Computed values

B1 baria by DFT-LDA => static εr 92.6 [measured: static permittivity = 34 (rocksalt)]
ZrTiN₂O (Fmm2, no. 42) by DFT (r2SCAN) => static εr 23.7
ordered Rb₀.₇₅K₀.₂₅NaS (I4mm, no. 107) by DFT (PBEsol) => static εr 8.9
ordered In₀.₅Ga₀.₅BN₂ (I4̄2m, no. 121) by DFT (r2SCAN) => static εr 14.5
silver orthothiophosphate (Pmn2₁, no. 31), +1% biaxial strain in (100), no Poisson relaxation by DFT (PBEsol) (remark: doubtful) => static εr 10.2
ordered In₀.₂₅Al₀.₇₅Sb (I4̄2m, no. 121), +2% biaxial strain in (100), no Poisson relaxation by DFT (PBEsol) (remark: doubtful) => static εr 15.5
LaGaOSeS (P2₁/m, no. 11) by DFT (r2SCAN) => static εr 22.0
8H-ZnS (P63mc), -0.8% biaxial strain in the (11-20) plane by DFT (PBEsol) => static εr 8.9 [measured: unstrained ZnS (phase not stated): static permittivity = 8.3 (300 K)]
Rb₂AuLiSe₂ (C2/m, no. 12) by DFT (r2SCAN) => static εr 7.7
Ba2AlO3Br (P4/nmm) by DFT (r2SCAN) => static εr 14.1
ordered Li₂S₀.₅Se₀.₅ (R3̄m, no. 166) by DFT (PBEsol) => static εr 7.7
RbCuS (I4/mmm, no. 139) by DFT (PBEsol) => static εr 6.4
ordered HgAs₀.₂₅P₁.₇₅ (P1, no. 1) by DFT (PBEsol) (remark: doubtful) => static εr 16.9
BaGeAs₂O₈ (C2/m, no. 12) by r2SCAN+D3(BJ)-ATM => static εr 9.8
Si3CO8 (C2) by DFT (PBEsol) => static εr 4.8
Na₂HOCl (P2₁/m, no. 11) by DFT (PBEsol) => static εr 7.2